DFT results

Calculations on CuIr₄SrBaSb₃ [I2₁2₁2₁] with LDA (VWN) (remark: doubtful: it includes the strain energy of another functional's geometry) yield a Sr₂Ir₄CuSb₃–Ba₂Ir₄CuSb₃ mixing energy (P4̄m2 endmembers as reference) of 0.445 meV per atom.